compound  symmetry  case  functional  remark  density of states within about 0.4 eV of the Fermi level [states/eV per atom]
Hf2TaNbC4  C2/m  neutral C vacancy (site 4 of 4), 32-atom cell  PBE  doubtful: it relaxed to a cell whose proportions differ from the given one's by over 8%  0.298
tetragonal SnO  -  biaxially strained by -0.75% in the (001) plane  rVV10  -  0.044